rhombohedral HfSrP<sub>2</sub> (R3m); r2SCAN meta-GGA; quadrupole coupling size (Hf): 453 MHz; highest NQR line (Hf): 97.0 MHz
CuAl2-type RhZr<sub>2</sub>; r2SCAN meta-GGA; interband ε2 (3 eV): 15; interband ε2 (5 eV): 9.3
rhombohedral RhZnLa<sub>2</sub>O<sub>6</sub> (R-3); r2SCAN meta-GGA; absorption of a small sphere in water (400 to 700 nm): 4.0 μm²/μm³; absorption of a small sphere in water (700 to 1350 nm): 1.1 μm²/μm³
V3W3Al2 (R32); r2SCAN meta-GGA; colour CIELAB (L*): 81; colour CIELAB (a*): 0.00; colour CIELAB (b*): 1; colour CIELAB (C*): 1
trigonal Mg<sub>3</sub>P<sub>2</sub> (P-3m1); r2SCAN meta-GGA; elastic constant (C11): 125 GPa; elastic constant (C12): 56.4 GPa; elastic constant (C13): 30.9 GPa; elastic constant (C33): 111 GPa; elastic constant (C44): 32.6 GPa; elastic constant (C14): -19.3 GPa
CuTi2Se4 (Fd-3m); HSE06 hybrid DFT; calculated band gap: 0.00 eV
orthorhombic CuRb<sub>3</sub>Ge<sub>4</sub> (Pmmn); r2SCAN meta-GGA; electrons per atom (filled shells, Rb 4p): 6.0; band centre from the valence band top (filled shells, Rb 4p): -12.01 eV; electrons per atom (filled shells, Cu 3d): 9.8; band centre from the valence band top (filled shells, Cu 3d): -2.26 eV; electrons per atom (filled shells, Ge 4s): 1.6; band centre from the valence band top (filled shells, Ge 4s): -7.04 eV
rhombohedral Rh<sub>3</sub>Cu<sub>3</sub>S<sub>8</sub> (R-3m); r2SCAN meta-GGA; resistivity times mean free path along worst axis: 47.2 ×10⁻¹⁶ Ω m²
tetragonal Mn<sub>2</sub>YbSi<sub>2</sub> (I4/mmm); r2SCAN meta-GGA; interband ε2 (3 eV): 14; interband ε2 (5 eV): 9.0
rhombohedral Sn<sub>4</sub>Pt<sub>2</sub>Ru (R-3m), 99Ru Mössbauer parameters; r2SCAN meta-GGA; isomer shift against Ru metal (Ru): -0.53 mm/s; quadrupole coupling (Ru): -0.62 mm/s; field gradient Vzz (Ru): -8.02 ×10²¹ V/m²; field gradient's asymmetry (Ru): 0.00
trigonal CeAgKCl<sub>6</sub> (P-31c); r2SCAN+rVV10 shifted to the HSE06 gap; calculated onset above band gap: 0.11 eV; onset of direct absorption at 10 per μm: 2.24 eV; direct absorption at 589 nm: 0.56 per μm; efficiency of an ideal solar cell 0.5 μm thick by direct absorption: 12.7 %
orthorhombic P<sub>2</sub>S<sub>3</sub> (Pmn2<sub>1</sub>); r2SCAN+rVV10; bulk modulus: 18 GPa
cubic Mg<sub>23</sub>Ce<sub>6</sub>Ge (Fm-3m); r2SCAN meta-GGA; net magnetic moment: 0.09 μB per atom
Ge2OF4 (Cc); r2SCAN+rVV10; electron mass (at 15° from the normal to the bc plane): 1.1 m_e; electron mass (along b): 2.6 m_e; electron mass (at 15° from c): 2.9 m_e
monoclinic Mo<sub>2</sub>Nb<sub>3</sub>Ta<sub>2</sub> (C2/m); r2SCAN meta-GGA; states at the Fermi level: 0.91 per eV per atom
monoclinic TcCeSrN<sub>4</sub> (P2<sub>1</sub>/m); r2SCAN meta-GGA; net magnetic moment: 0.00 μB per atom